{"compound": "an extra Cl atom in amorphous Mo2C", "system": "in one cell, at the highest saddle of the easiest endless path, with nearby atoms Mo 2.22, Mo 2.29, Mo 2.29, Mo 2.48, Mo 2.62 Å away", "method": "r²SCAN", "remark": "a learned potential made the glass", "Bader effective charge of Cl [e]": -0.84, "Cl partial volume (approx.) [Å^3]": 20.1, "maximum host-atom displacement (Mo atom) [Å]": 1.16}
{"compound": "Ti2AlN", "space_group": "No. 194", "system": "diffusion of interstitial chlorine, at the highest saddle for diffusion in three dimensions, Cl next to 3 Ti and 3 Al, host N displaced off the lattice sites", "method": "r²SCAN", "net Bader charge of chlorine [e]": -1.38, "QTAIM atomic basin volume of Cl [Å^3]": 17.8}
{"compound": "pristine iridium (111) substrate", "system": "Cl atom (in Cl3Mo; bonded to Mo, and to Ir of the surface; one of 2 alike) of the adsorbed product of the step MoCl4* → MoCl3* + Cl* (earlier: MoCl5 dissociates at its bond to Cl), coverage 0.98 per nm²", "method": "r²SCAN on r²SCAN+rVV10 geometries", "remark": "the product may have lower forms", "net Bader charge of the chlorine atom in the ground state [e]": -0.41, "net Bader charge of the core-ionized chlorine atom, core-hole charge included [e]": 0.02, "Bader electrons gained by the adsorbate upon core-hole creation (overestimates the charge transfer)": 0.76, "CLS_max − CLS_min for Cl 2p3/2 over like atoms (initial state) [eV]": 0.15}
{"compound": "GaN(10-10), with one F on each top Ga and one H on each top N", "system": "Cl atom (in Cl4Hf; bonded to Hf; accepting an H bond from N; one of 3 alike) of reacted HfCl4 (turned into Cl4FHf (with F from the slab, on F and Ga)), coverage 1.01 per nm²", "method": "r²SCAN on r²SCAN+rVV10 geometries", "remark": "other products may be lower", "net Bader charge of the chlorine atom in the ground state [e]": -0.65, "net Bader charge of the core-ionized chlorine atom, core-hole charge included [e]": 0.07, "Bader electrons gained by the adsorbate upon core-hole creation (overestimates the charge transfer)": 0.15, "CLS_max − CLS_min for Cl 2p3/2 over like atoms (initial state) [eV]": 0.15}
{"compound": "pristine tungsten (110) substrate", "system": "Cl atom (bonded to Ti, and to W of the surface; one of 4 alike) of intact adsorbed TiCl4, coverage 0.88 per nm²", "method": "r²SCAN on r²SCAN+rVV10 geometries", "remark": "at best metastable, as a reacted form is lower", "net Bader charge of the chlorine atom in the ground state [e]": -0.64, "net Bader charge of the core-ionized chlorine atom, core-hole charge included [e]": -0.08, "Bader electrons gained by the adsorbate upon core-hole creation (overestimates the charge transfer)": 0.61, "CLS_max − CLS_min for Cl 2p3/2 over like atoms (initial state) [eV]": 0.29}
{"compound": "clean (001)-oriented C54 TiSi2 surface", "system": "Cl atom (bonded to Ti of the surface; one of 3 alike) of reacted PCl3 (split into P (on Si and Ti) and 3 × Cl (on Ti)), coverage 0.64 per nm²", "method": "r²SCAN on r²SCAN+rVV10 geometries", "remark": "the thin slab distorts; the surface is metastable, as it has a lower form; other products may be lower", "net Bader charge of the chlorine atom in the ground state [e]": -0.64, "net Bader charge of the core-ionized chlorine atom, core-hole charge included [e]": -0.03, "Bader electrons gained by the adsorbate upon core-hole creation (overestimates the charge transfer)": 0.50, "CLS_max − CLS_min for Cl 2p3/2 over like atoms (initial state) [eV]": 0.07}
{"compound": "pristine platinum (111) substrate", "system": "Cl atom (in Cl3Ti; bonded to Ti, and to Pt of the surface; one of 2 alike) of the adsorbed product of the step TiCl4 → TiCl3* + Cl*, coverage 0.94 per nm²", "method": "r²SCAN on r²SCAN+rVV10 geometries", "remark": "the program warned about the relaxation's electronic state; the product may have lower forms", "net Bader charge of the chlorine atom in the ground state [e]": -0.49, "net Bader charge of the core-ionized chlorine atom, core-hole charge included [e]": 0.02, "Bader electrons gained by the adsorbate upon core-hole creation (overestimates the charge transfer)": 0.65}
{"compound": "a-InGaZnO4 (6.9 OH/nm²)", "system": "Cl atom (in Cl2Zr; bonded to Zr) of the adsorbed product of the step O-H* + O-ZrCl3* → (O)2ZrCl2* + HCl (earlier: ZrCl4 binds at O-H and loses Cl as HCl), coverage 0.86 per nm²", "method": "r²SCAN on r²SCAN+rVV10 geometries", "remark": "one small patch, and a learned potential made the glass; the surface is metastable, as it has a lower form; the product may have lower forms", "net Bader charge of the chlorine atom in the ground state [e]": -0.66, "net Bader charge of the core-ionized chlorine atom, core-hole charge included [e]": 0.08, "Bader electrons gained by the adsorbate upon core-hole creation (overestimates the charge transfer)": 0.27}
{"compound": "pristine cobalt (0001) substrate", "system": "Cl atom (in Cl4W; bonded to W, and to 2 Co of the surface; Cl-W 2.40 Å, Cl-surface Co 2.53 to 2.61 Å) of reacted WCl6 (split into Cl4W (on Co) and 2 × Cl (on Co)), coverage 1.19 per nm²", "method": "r²SCAN on r²SCAN+rVV10 geometries", "remark": "other products may be lower", "net Bader charge of the chlorine atom in the ground state [e]": -0.56, "net Bader charge of the core-ionized chlorine atom, core-hole charge included [e]": -0.04, "Bader electrons gained by the adsorbate upon core-hole creation (overestimates the charge transfer)": 0.77}
{"compound": "clean Si(111)-(2×2) adatom–rest-atom surface", "system": "Cl atom (bonded to Si of the surface) of reacted HCl (split into Cl (on Si) and H (on Si)), coverage 0.65 per nm²", "method": "r²SCAN on r²SCAN+rVV10 geometries", "remark": "the real surface's full reconstruction is left out; other products may be lower", "net Bader charge of the chlorine atom in the ground state [e]": -0.75, "net Bader charge of the core-ionized chlorine atom, core-hole charge included [e]": -0.03, "Bader electrons gained by the adsorbate upon core-hole creation (overestimates the charge transfer)": 0.27}
{"compound": "clean Si0.5Ge0.5(100)-p(2×2) with buckled dimers", "system": "Cl atom (in Cl3Si; bonded to Si; one of 3 alike) of reacted SiCl4 (split into Cl3Si (on Ge) and Cl (on Si)), coverage 0.82 per nm²", "method": "r²SCAN on r²SCAN+rVV10 geometries", "remark": "one random arrangement of the alloy; other products may be lower", "net Bader charge of the chlorine atom in the ground state [e]": -0.74, "net Bader charge of the core-ionized chlorine atom, core-hole charge included [e]": 0.00, "Bader electrons gained by the adsorbate upon core-hole creation (overestimates the charge transfer)": 0.36, "CLS_max − CLS_min for Cl 2p3/2 over like atoms (initial state) [eV]": 0.09}
{"compound": "4H-SiC", "space_group": "No. 186", "system": "arsenic–chlorine complex (As_{Si}–Cl_{C}), 4H polytype, charge 0, on the Si site with 4 C at 1.89 to 1.90 Å and the C site with 4 Si at 1.88 to 1.90 Å, atom: Cl with 3 Si at 2.18 to 2.60 Å and 1 As at 2.76 Å, part of the defect", "method": "r²SCAN", "net Bader charge on Cl in the ground state [e]": -0.87}
{"compound": "Fe", "space_group": "No. 229", "system": "chlorine interstitial defect, ferromagnetic, another low site, Cl next to 5 Fe, 1.47 Å from the nearest ideal Fe site", "method": "RPBE", "net Bader charge of chlorine [e]": -0.79, "QTAIM atomic basin volume of Cl [Å^3]": 12.5, "μ(Cl) [μB]": 0.01, "Δμ_tot relative to the defect-free crystal [μB]": -2.0}
{"compound": "bare InP(110)", "system": "Cl atom (bonded to Mo; Cl-Mo 2.28 Å) of intact adsorbed MoO2Cl2, coverage 0.68 per nm²", "method": "r²SCAN on r²SCAN+rVV10 geometries", "net Bader charge of the chlorine atom in the ground state [e]": -0.46}
{"compound": "VN", "space_group": "No. 187", "system": "bound Cl–vacancy pair, with the vacancy on the V site,, Cl next to 6 N and 3 V", "method": "r²SCAN", "net Bader charge of chlorine [e]": -0.22, "QTAIM atomic basin volume of Cl [Å^3]": 12.9}
{"compound": "clean CoSi2(111) surface with Si–Co–Si trilayer termination", "system": "Cl atom (bonded to Mo, and to Si and Co of the surface; one of 2 alike) of intact adsorbed MoCl5, coverage 0.91 per nm²", "method": "r²SCAN on r²SCAN+rVV10 geometries", "remark": "at best metastable, as a reacted form is lower", "net Bader charge of the chlorine atom in the ground state [e]": -0.57, "net Bader charge of the core-ionized chlorine atom, core-hole charge included [e]": -0.05, "Bader electrons gained by the adsorbate upon core-hole creation (overestimates the charge transfer)": 0.62}
{"compound": "W2C", "space_group": "No. 162", "system": "diffusion of interstitial chlorine, at the highest saddle for diffusion within the (001) plane, Cl next to 6 W and 5 C", "method": "r²SCAN", "net Bader charge of chlorine [e]": -0.90, "QTAIM atomic basin volume of Cl [Å^3]": 12.8}
{"compound": "α-cristobalite SiO2(101) surface with 2.4 OSi(CH3)3 and 2.4 OH groups per nm²", "system": "Cl atom (bonded to Nb; Cl-Nb 2.32 Å; one of 4 alike) of intact adsorbed NbCl5, coverage 0.61 per nm²", "method": "r²SCAN on r²SCAN+rVV10 geometries", "remark": "one of several forms of this termination", "net Bader charge of the chlorine atom in the ground state [e]": -0.48, "net Bader charge of the core-ionized chlorine atom, core-hole charge included [e]": 0.08, "Bader electrons gained by the adsorbate upon core-hole creation (overestimates the charge transfer)": 0.13, "CLS_max − CLS_min for Cl 2p3/2 over like atoms (initial state) [eV]": 0.22}
{"compound": "bare monoclinic HfO2(001)", "system": "Cl atom (bonded to B) of intact adsorbed BCl3, coverage 0.95 per nm²", "method": "r²SCAN on r²SCAN+rVV10 geometries", "remark": "the surface is metastable, as it has a lower form; at best metastable, as a reacted form is lower; a bond of the surface opens", "net Bader charge of the chlorine atom in the ground state [e]": -0.70, "net Bader charge of the core-ionized chlorine atom, core-hole charge included [e]": 0.06, "Bader electrons gained by the adsorbate upon core-hole creation (overestimates the charge transfer)": 0.17}
{"compound": "pristine tantalum (110) substrate", "system": "Cl atom (bonded to 3 Ta of the surface; one of 4 alike) of reacted MoCl5 (split into Mo (on Ta) and 5 × Cl (on Ta)), coverage 0.81 per nm²", "method": "r²SCAN on r²SCAN+rVV10 geometries", "remark": "other products may be lower", "net Bader charge of the chlorine atom in the ground state [e]": -0.72, "net Bader charge of the core-ionized chlorine atom, core-hole charge included [e]": -0.16, "Bader electrons gained by the adsorbate upon core-hole creation (overestimates the charge transfer)": 0.55}
{"compound": "bare α-Al2O3(0001)", "system": "Cl atom (bonded to W; Cl-W 2.29 Å) of intact adsorbed WOCl4, coverage 0.73 per nm²", "method": "r²SCAN on r²SCAN+rVV10 geometries", "remark": "partly dissociated, with a bond stretched by over 18%; at best metastable, as a reacted form is lower; a bond of the surface opens; less sure, as electrons probably drifted into a level that the hole pulls down", "net Bader charge of the core-ionized chlorine atom, core-hole charge included [e]": 0.12, "Bader electrons gained by the adsorbate upon core-hole creation (overestimates the charge transfer)": 0.34}
{"compound": "RhSi", "space_group": "No. 62", "system": "Cl at a vacancy trap on the Rh sublattice, Cl next to 4 Si and 1 Rh", "method": "r²SCAN", "net Bader charge of chlorine [e]": -0.84, "QTAIM atomic basin volume of Cl [Å^3]": 17.0}
{"compound": "bare θ-TaN(0001), ending in Ta", "system": "Cl atom (in Cl2Mo; bonded to Mo) of reacted MoCl5 (split into Cl2Mo (on Ta) and 3 × Cl (on Ta)), coverage 1.12 per nm²", "method": "r²SCAN on r²SCAN+rVV10 geometries", "remark": "the surface is metastable, as it has a lower form; other products may be lower", "net Bader charge of the chlorine atom in the ground state [e]": -0.60, "net Bader charge of the core-ionized chlorine atom, core-hole charge included [e]": -0.01, "Bader electrons gained by the adsorbate upon core-hole creation (overestimates the charge transfer)": 0.88}
{"compound": "pristine aluminum (111) substrate", "system": "Cl atom (bonded to Al of the surface) of the adsorbed product of the step WCl5 → WCl4* + Cl*, coverage 0.91 per nm²", "method": "r²SCAN on r²SCAN+rVV10 geometries", "remark": "the product may have lower forms", "net Bader charge of the chlorine atom in the ground state [e]": -0.81, "net Bader charge of the core-ionized chlorine atom, core-hole charge included [e]": -0.09, "Bader electrons gained by the adsorbate upon core-hole creation (overestimates the charge transfer)": 0.41}